With PBE, we obtain for BeZnO₂ [P3m1] ((0001) in-plane biaxial strain of -0.75%) a strain perpendicular to the (0001) plane of 0.380 %.
Calculations on Nb3Te4 [P63/m] (+1.5% biaxial strain in the (0001) plane) with PBE yield a strain perpendicular to the (0001) plane of -1.061 %.
Calculations on In2S3 [R-3c] (+0.8% biaxial strain in the (0001) plane) with PBE yield a strain perpendicular to the (0001) plane of -0.704 %.
With PBE, we obtain for ordered CdS₀.₁₂₅Se₀.₅Te₀.₃₇₅ [P3m1] ((0001) in-plane biaxial strain of -1%) a strain perpendicular to the (0001) plane of 0.837 %.
Calculations on HfZrSnSe₆ [P3m1] ((0001) in-plane biaxial strain of +2%) with PBE+D3(BJ) yield a strain perpendicular to the (0001) plane of -1.083 %.
With LDA, we obtain for 24R-SiC [R3m] ((0001) in-plane biaxial strain of +3.6%) a strain perpendicular to the (0001) plane of -0.704 %.
With PBE, we obtain for LaBiAl₂O₆ [R32] ((0001) in-plane biaxial strain of -4.5%) a strain perpendicular to the (0001) plane of 2.467 %.
With PBEsol, we obtain for SrSn2As2 [R-3m] (-0.8% biaxial strain in the (0001) plane) a strain perpendicular to the (0001) plane of 0.749 %.